monoclinic ordered Si0.5Ge0.5 (Cm), neutral germanium vacancy (site 4 of 6), simulation box of 36 atoms / GGA-PBE / calculated highest occupied to lowest unoccupied eigenvalue gap 0.000 eV
GeSi2N4 (P21/m), C substituting for N (site 1 of 4), 6.25% C / HSE / calculated highest occupied to lowest unoccupied eigenvalue gap 2.054 eV / net spin magnetic moment per cell 1 μB / maximum local spin moment 0.397 μB
In2Ga3AlN6 (P3m1), C substituting for N (site 3 of 6), 1 in 24 / GGA-PBEsol / calculated highest occupied to lowest unoccupied eigenvalue gap 0.000 eV
hexagonal ordered AlSe0.5S0.5 (P-6m2), substitutional lead impurity at the aluminum site (next to 1 Al and 3 S), 1/16 substitution / HSE / calculated highest occupied to lowest unoccupied eigenvalue gap 0.000 eV
trigonal S6Ti2Zr (P-3m1), substitutional bromine impurity at the sulfur site (site 2 of 3), x_Br = 16.7% / PW91 / calculated highest occupied to lowest unoccupied eigenvalue gap 0.000 eV
rhombohedral AsGa2In2P3 (R3m), neutral indium on the arsenic site, simulation box of 32 atoms / HSE / calculated highest occupied to lowest unoccupied eigenvalue gap 0.000 eV
rhombohedral BiSbSe4Sn (R3m), neutral selenium on the antimony site, simulation box of 28 atoms / LDA / calculated highest occupied to lowest unoccupied eigenvalue gap 0.000 eV
MnZnSe2 (R3m), Cr substituting for Mn (site 2 of 2), 25% Cr / GGA-PBE / calculated highest occupied to lowest unoccupied eigenvalue gap 0.000 eV
trigonal Ge3Si8Sn (P3m1) / GFN1-xTB (tight binding) / calculated highest occupied to lowest unoccupied eigenvalue gap 0.049 eV
Pb2SSe (P2/m), neutral Se vacancy (site 2 of 2), 24-atom cell / GGA-PBEsol / calculated highest occupied to lowest unoccupied eigenvalue gap 0.000 eV
rhombohedral Al2BiO6Sc (R3), substitutional tin impurity at the bismuth site, 1/4 substitution / PBEsol0 / calculated highest occupied to lowest unoccupied eigenvalue gap 2.045 eV / net spin magnetic moment per cell 1 μB / maximum local spin moment 0.397 μB
InGaPAs (P3m1), Pb substituting for In (next to 3 As and 1 P), 1 in 8 / GGA-PBE / calculated highest occupied to lowest unoccupied eigenvalue gap 0.000 eV